Ge₂SSe, nanosheet
functional: PBE0@PBE
ionization potential: 4.77 eV

HfSSe, nanosheet
functional: DFT-PBE
ionization potential: 5.67 eV

boron nitride (BN), nanosheet
functional: DFT-PBEsol
ionization potential: 5.90 eV

ZrHfP₂Br₂, nanosheet
functional: HSE06@PBE
remark: doubtful
ionization potential: 7.06 eV

germanium monoselenide (GeSe), nanosheet, uniaxially strained in-plane by -2%, normal to a shortest lattice vector
functional: DFT-PBE
ionization potential: 4.20 eV

PtSSe, nanosheet, ε_biax = +1.2% in plane
functional: DFT (LDA)
remark: doubtful
ionization potential: 6.24 eV

ZrPbBr₆, nanosheet, ε_biax = +1.5% in plane
functional: DFT (LDA)
ionization potential: 7.03 eV

SnGeO4, sheet, -0.8% uniaxial strain along a shortest lattice vector
functional: DFT-HSE06
ionization potential: 9.78 eV

Pb₂SSe, nanosheet
functional: DFT-HSE06
remark: doubtful
ionization potential: 4.51 eV

MoWS₄, nanosheet
functional: DFT-HSE06
ionization potential: 6.19 eV

Mo₃Se₅S, nanosheet
functional: HSE03
remark: doubtful
ionization potential: 5.82 eV

WSe2, sheet
functional: AM05
ionization potential: 5.26 eV

HfTiO6, sheet
functional: DFT-PBE
remark: doubtful
ionization potential: 8.01 eV

W3MoS7Te, sheet
functional: DFT-PBE
remark: doubtful
ionization potential: 5.26 eV

WMoSe4, sheet, +3% biaxial strain in its plane
functional: DFT-r2SCAN
ionization potential: 5.49 eV

Ge₅SiP₆, nanosheet, ε_biax = +1.2% in plane
functional: DFT-PBE
ionization potential: 5.90 eV

InBCO, nanosheet
functional: DFT-r2SCAN
remark: doubtful
ionization potential: 7.44 eV

SnSb₂Se₂Te₂, nanosheet, uniaxially strained by +3.2% along a shortest lattice vector
functional: DFT-PBE
remark: doubtful
ionization potential: 4.62 eV

BiSbTe₃, nanosheet
functional: DFT-PBEsol
ionization potential: 5.10 eV

magnesia (MgO), nanosheet
functional: r2SCAN+D3(BJ)
ionization potential: 5.19 eV

ZnSnS₂, nanosheet
functional: DFT-PBE
remark: doubtful
ionization potential: 6.04 eV

tin(II) telluride (SnTe), nanosheet
functional: DFT-PBE
ionization potential: 4.15 eV

Ga₂Te₂ClI, nanosheet
functional: DFT-PBEsol
remark: doubtful
ionization potential: 6.04 eV

HgGeBr6, sheet
functional: DFT (LDA)
ionization potential: 6.85 eV

nickel(II) bromide (NiBr₂), nanosheet
functional: DFT (LDA)
ionization potential: 5.80 eV

NiSnO2Cl2, sheet
functional: HSEsol
remark: doubtful
ionization potential: 5.77 eV

Pt₃TeS₂Se₃, nanosheet
functional: rSCAN
ionization potential: 6.00 eV

MoSeTe, sheet
functional: DFT (LDA)
remark: doubtful
ionization potential: 5.77 eV

Ge₂SbScSe₅, nanosheet, ε_biax = +2% in plane
functional: DFT-PBE
remark: doubtful
ionization potential: 5.05 eV

ScSbSeTe₂, nanosheet
functional: DFT-PBE
remark: doubtful
ionization potential: 5.09 eV

NbLuN₂Br₂, nanosheet
functional: DFT-PBEsol
remark: doubtful
ionization potential: 6.72 eV

MoSSe, sheet
functional: DFT-HSE06
remark: doubtful
ionization potential: 6.42 eV